{"compound": "amorphous In-Zn-O with In:Zn = 1:2", "system": "O atom (bonded to 1 In and 3 Zn; 3.18 Å from the defect) at an O vacancy (charge +2; the missing O was bonded to 2 In and 2 Zn; nearest metals In at 2.2 Å, Zn at 2.2 Å, In at 2.3 Å, Zn at 2.8 Å and Zn at 3.4 Å)", "method": "HSE06 on r2SCAN geometries", "remark": "such values missed their lab check; a learned potential made the glass; the sign means little, as η is near 1", "¹⁷O NMR quadrupolar coupling parameter C_Q [MHz]": -2.46}
{"compound": "rutile TiO2", "space_group": "P42/mnm, #136", "system": "tungsten replacing titanium, N↑ − N↓ equivalent to 1 μB at q = +1 and 2 μB at q = 0", "method": "DD-r2SCAN", "remark": "depends on the cell's size; the host also self-traps holes; from an extrapolated curve; such barriers missed their lab check, and real ones can be far lower", "classical hole capture barrier at charge 0 from the configuration coordinate diagram [eV]": 1.51, "hole capture barrier from Marcus theory (initial charge state 0) [eV]": 1.70}
{"compound": "borosilicate glass (BSG) with 4 B atoms per 15 Si atoms (Si30B8O72 cell)", "system": "reaction B-O + HCl → B-Cl + H-O of one molecule with one B-O bond, minimum from a search over such bonds", "method": "rev-vdW-DF2 on r2SCAN+rVV10 geometries", "remark": "the same calculation in r2SCAN+rVV10 missed its lab check on reaction energies; the glass is a bond-switching model", "reaction energy ΔE referenced to the isolated molecule and the bare glass, negative if favorable [eV]": -0.43}
{"compound": "amorphous In-Ga oxide (In:Ga = 1:5)", "system": "Ga atom (bonded to 4 O; 2.40 Å from the defect) at interstitial H (charge +1; as a hydroxyl; nearest metals Ga at 2.4 Å, In at 2.6 Å, Ga at 2.7 Å, Ga at 2.9 Å and Ga at 3.0 Å)", "method": "r²SCAN", "remark": "such values missed their lab check; a learned potential made the glass", "⁷¹Ga quadrupolar coupling constant C_Q [MHz]": 15.5, "η_Q": 0.74}
{"compound": "HF on Al-terminated Ni2Al3(10-11)", "method": "rev-vdW-DF2", "remark": "this method missed its lab check", "surface binding energy of the adsorbate, E_b (negative if bound) [eV]": -0.38}
{"compound": "the reaction Sc(MeCp)3* → Sc(MeCp)2* + (MeCp)* on Al/Sc-terminated Al3Sc(111) precovered with 6.9 H per nm²", "system": "2.03 nm² cell", "method": "optB88-vdW//rev-vdW-DF2", "remark": "the same calculation in rev-vdW-DF2 missed its lab check on clean surfaces' barriers; the surface itself rearranges; the barrier may be too high, as the path starts above the reactants' lowest state; the search may have missed a lower arrangement of the layer; no saddle was found on the path", "peak energy of the proposed reaction pathway with respect to the adsorbed reactant [eV]": 0.44}
{"compound": "(0001)-oriented β-Si3N4 with surface concentrations of 6.0 × 10¹⁴ NH2/cm² and 6.0 × 10¹⁴ NH/cm²", "system": "Cl atom (in Cl5H5HfN3Si2; bonded to Si; Cl-Si 2.35 Å) of the adsorbed product of the step Hf-N-H* + Si2Cl6 → Hf-N-Si(SiCl3)Cl2* + HCl (earlier: HfCl4 binds at N-H and loses Cl as HCl, then NH3 replaces the grafted group's Cl with NH2, releasing HCl (three times); SiCl3 = trichlorosilyl), surface coverage 0.67 nm⁻²", "method": "HSE06 ΔSCF on r2SCAN+rVV10 geometries", "remark": "not checked against measurements; the product may have lower forms", "Cl 2p3/2 XPS chemical shift referenced to the Cl atom bonded to Si in the free Si2Cl6 molecule [eV]": -5.26}
{"compound": "cubic Al", "space_group": "Fm-3m, #225", "system": "randomly distributed Ru_Al substitutional defects, defect-to-lattice-site ratio 2.9:100, frozen ions, orientationally averaged", "method": "r2SCAN + Kubo-Greenwood on PBEsol geometries", "residual electrical resistivity [micro-ohm cm]": 14.9, "residual resistivity per unit defect concentration [μΩ cm per % of sites]": 5.2}
{"compound": "alpha-quartz SiO2", "system": "defect pair of boron replacing silicon and sulfur replacing oxygen, charge +2, spin 1/2, about C1 symmetry, nucleus: Si with 3 O at 1.58 to 1.60 Å and 1 S at 2.36 Å, 2.36 Å from the atom with the most spin", "method": "PBEsol on HSE06 geometries", "Voronoi spin population of the atom [electrons]": 0.002}
{"compound": "bixbyite In2O3", "space_group": "Ia-3, #206", "system": "defect pair of hafnium replacing indium and nitrogen replacing oxygen, lowest formation energy configuration for each q", "method": "HSE06", "remark": "not checked against measurements", "hydrostatic strain-induced shift in formation energy for charge state q = 0 at ΔV/V = -1.5% [meV]": 10, "hydrostatic strain-induced shift in formation energy for charge state q = 0 at ΔV/V = +1.5% [meV]": -8, "formation energy relative to the unstrained crystal at -2% biaxial strain in the (001) plane, most stable orientation, defect charge 0 [meV]": 0, "formation energy relative to the unstrained crystal at +2% biaxial strain in the (001) plane, most stable orientation, defect charge 0 [meV]": -30, "strain-induced shift in formation energy for the lowest-energy defect orientation, uniaxial stress along [110], -1% strain, q = 0 [meV]": -6, "strain-induced shift in formation energy for the lowest-energy defect orientation, uniaxial stress along [110], +1% strain, q = 0 [meV]": -11}
{"compound": "sphalerite-type ZnS(110), clean surface", "system": "etch step HF(g) → F (on 1 Zn) + H (on 1 S), with the surface's Zn-S parted (HF splitting its H-F bond, starting over Zn and S), 1.22 nm² supercell", "method": "r2SCAN+rVV10", "remark": "the product is barely a minimum", "ZPE correction to the reaction energy (separated reactants → product) [eV]": -0.01}
{"compound": "rutile GeO2:Si (P42/mnm) with Si_Ge on 2.08% of Ge sites, 7.5×10²⁰ cm⁻³", "system": "periodically doped with neutral impurities, r2SCAN cell parameters from before doping, excluding SOC", "method": "LAK on r2SCAN geometries", "remark": "not checked against measurements", "ratio of free-carrier concentration in the host bands to dopant concentration": 0.00}
{"compound": "polar orthorhombic HfO2", "space_group": "Pca21, #29", "system": "defect pair of an oxygen self-interstitial and an oxygen self-interstitial, charge -1, spin 1/2, about C1 symmetry, nucleus: Hf with 9 O at 2.03 to 2.85 Å, 2.08 Å from the atom with the most spin", "method": "HSE06", "remark": "this charge is never the stable one; the electron may be partly the host's own; the isotropic part lacks core polarization", "isotropic hyperfine coupling constant of ¹⁷⁷Hf [MHz]": -25.5, "dipolar ¹⁷⁷Hf hyperfine coupling constant T (A∥ = a_iso + 2T) [MHz]": 0.89}
{"compound": "amorphous In-Ga-O with In:Ga = 1:1", "system": "Ga atom (bonded to 4 O; to 5 O without the defect; 2.03 Å from the defect) at an O vacancy (charge +2; the missing O was bonded to 2 In and 2 Ga; nearest metals Ga at 2.0 Å, Ga at 2.1 Å, In at 2.4 Å, In at 2.5 Å and Ga at 3.2 Å)", "method": "r²SCAN", "remark": "such values missed their lab check; a learned potential made the glass", "⁷¹Ga quadrupolar coupling constant C_Q [MHz]": -19.5, "η_Q": 0.65}
{"compound": "monoclinic ZrO2", "system": "chlorine replacing oxygen, 3-fold Zr-coordinated O site, mean distance 2.09 Å, total magnetic moment 1 μB for q = +2 and 0 μB for q = +1", "method": "r²SCAN", "remark": "one charge is never the lowest (negative U); one charge would lose its carrier to a band; the host also self-traps holes; from an extrapolated curve; such barriers missed their lab check, and real ones can be far lower", "classical hole capture barrier at charge +1 from the configuration coordinate diagram [eV]": 0.33, "hole capture barrier from Marcus theory (initial charge state +1) [eV]": 0.35}
{"compound": "initially bare 4H-SiC(11-20), after adsorbing 7.5 H per nm²", "system": "1.07 nm² cell", "method": "r2SCAN+rVV10", "remark": "from a provisional projection", "initial mean ICOHP of intact C–Si backbonds, surface C later bonded to 1 added H [eV]": -8.57, "final-state average ICOHP of the unbroken back bonds to Si of surface C atoms having 1 added H neighbors [eV]": -7.21}
{"compound": "SiH3CH3* → SiH2CH3* + H*, Ni/Si-terminated NiSi(111), 1.9 Me-amd nm⁻² precoverage", "system": "1.54 nm² cell, Me-amd: N,N'-dimethylacetamidinate", "method": "harmonic transition-state theory on RPBE//rev-vdW-DF2", "remark": "the search may have missed a lower arrangement of the layer", "log10 of the reactive sticking probability at 300 °C, assuming no blocking by the layer": -7.7}
{"compound": "antiferrodistortive SrTiO3", "system": "technetium replacing titanium, N↑ − N↓ equivalent to 3 μB at q = 0 and 2 μB at q = -1", "method": "HISS", "remark": "depends on the cell's size; may include a distortion of the host itself; from an extrapolated curve; such barriers missed their lab check, and real ones can be far lower", "Marcus-theory energy barrier to electron capture, initial charge 0 [eV]": 0.10}
{"compound": "Cl on O's site in amorphous In-Ga-Zn oxide (In:Ga:Zn = 10:1:1)", "system": "mean over sites", "method": "r²SCAN", "remark": "a learned potential made the glass; not checked against measurements; a lower hop is often missed; one hop doesn't show how mobile it is", "minimum single-hop activation energy for Cl migration, q = +1 [eV]": 1.69}
{"compound": "fcc Cu Σ5 (210)[001] symmetric tilt grain boundary with Mo segregant", "system": "sitting substitutionally on Cu positions, solute excess counted as 1.17 solute atoms per nm²", "method": "r²SCAN", "smallest distance between an molybdenum atom and any copper atom [Å]": 2.64, "net Bader charge of the Mo solute atom [e]": 0.62, "grain boundary expansion relative to the clean boundary, measured along the boundary normal [Å]": 0.06}
{"compound": "hydroxylated wurtzite ZnO(0001) with a bridging OH density of 5.6 × 10¹⁴ cm⁻²", "system": "Al atom (bonded to 3 Cl, and to 2 O of the surface) of intact adsorbed AlCl3, surface coverage 0.92 nm⁻²", "method": "HSE06 ΔSCF on r2SCAN+rVV10 geometries", "remark": "its lab check passed, but had no case like this; the slab has an unscreened polarization field; partly dissociated, with a bond stretched by over 18%; the slab's own field lowers the top's lines by roughly 0.2 eV against the substrate's; its calibration, in a metal, may not carry over; at best metastable, as a reacted form is lower; a bond of the surface opens", "E_B(Al 2p3/2) (adsorbate-free surface E_vac = 0, calibrated to one experimental line) [eV]": 77.84}
{"compound": "inward diffusion of F at the C49-TiSi2(021) surface terminated by Si", "system": "axes a < c < b, the most weakly bound atom of an adsorbed layer of 9.8 F atoms/nm² (8 per cell), with the others left on the surface, from its most stable site up to 2.37 Å deep to that 2.37 to 4.73 Å deep", "method": "BEEF-vdW on rescaled rev-vdW-DF2 geometries", "remark": "not checked against measurements; the real surface would probably be partly covered by its own adatoms; a host atom moved far off its site; metastable, as a structure with a displaced host atom lies lower; the saddle leads to a state with a displaced host atom; not the effective barrier, as the route passes a lower minimum that would trap the atom", "energy of the saddle point relative to the starting site, without zero-point energy [eV]": 0.28}
{"compound": "non-crystalline In–Ga–Zn oxide with [In]:[Ga]:[Zn] = 1:3:2", "system": "O atom (bonded to 3 Ga and 1 Zn; 3.07 Å from the defect) at an O vacancy holding one H (charge +1; as H on metal; the missing O was bonded to 1 Ga and 3 Zn; nearest metals Zn at 1.9 Å, Zn at 1.9 Å, Ga at 2.4 Å, Zn at 3.0 Å and Ga at 3.4 Å)", "method": "LAK on r2SCAN geometries", "remark": "such values missed their lab check; a learned potential made the glass", "¹⁷O NMR quadrupolar coupling parameter C_Q [MHz]": 2.24}
{"compound": "substitutional Ta on the Se site in freestanding 2H-WSe2 monolayer", "method": "HSE06", "remark": "such sites, shapes and spins missed their lab check", "net spin magnetic moment (q = -1) [μB]": 0.0, "nearest-neighbour Ta–W distance in charge state -1 [Å]": 2.50, "Bader charge of the Ta atom in charge state -1 [e]": 0.86}